Computed values

Compound & Symmetry & Functional & Result \\
\hline
IrSc$_{2}$ & #227 & r2SCAN meta-GGA & reflectance (450 nm) 52 %; reflectance (550 nm) 56 %; reflectance (633 nm) 54 %; reflectance (650 nm) 53 % \\
Sn$_{4}$Li$_{5}$Na$_{2}$ & #166 & r2SCAN meta-GGA & elastic constant (C11) 42.9 GPa; elastic constant (C12) 26.3 GPa; elastic constant (C13) 6.1 GPa; elastic constant (C33) 61.4 GPa; elastic constant (C44) 12.2 GPa; elastic constant (C14) 4.4 GPa \\
IrRhCo$_{6}$ & #187 & r2SCAN meta-GGA & calculated band gap with spin-orbit coupling 0.00 eV \\
Fe6IrGe & P4/mmm & r2SCAN meta-GGA & formation energy -0.07 eV per atom \\
SrNi3As2 & C2/m & r2SCAN meta-GGA & mean Bader basin volume (Sr) 18.5 Å³; mean Bader basin volume (Ni) 12.7 Å³; mean Bader basin volume (As) 21.5 Å³ \\
Al$_{2}$Zn$_{5}$Au$_{5}$ & #166 & r2SCAN meta-GGA & shear modulus 17.4 GPa; Young's modulus 49.5 GPa; Poisson ratio 0.42; density 11.5 g/cm³; hydrostatic bulk modulus 108 GPa; universal anisotropy index 17 \\
W$_{2}$Gd$_{2}$O$_{9}$ & #63 & HSE06 hybrid DFT & calculated band gap 3.61 eV \\
Zn$_{5}$Au$_{3}$Ca$_{2}$ & #115 & r2SCAN meta-GGA & states at the Fermi level 0.37 per eV per atom \\
Na3Y2NpSe6 & C2/m & r²SCAN+rVV10 & electron effective mass 0.52 electron masses \\
Y5Rh2Cu & I4/mcm & r2SCAN meta-GGA & reflectance (450 nm) 51 %; reflectance (550 nm) 54 %; reflectance (633 nm) 55 %; reflectance (650 nm) 55 % \\
Ag$_{5}$NaCl$_{6}$ & #12 & r2SCAN meta-GGA & electron density of states mass 0.31 m_e; effective density of conduction states at 300 K 4.4e+18 per cm³; distance to the next conduction band 2.75 eV; hole mass 1.5 m_e; hole density of states mass 4.7 m_e; effective density of valence states at 300 K 2.6e+20 per cm³ \\
Nb$_{3}$ScMg$_{2}$N$_{6}$ & #12 & r2SCAN meta-GGA & volume 10.6 Å³ per atom \\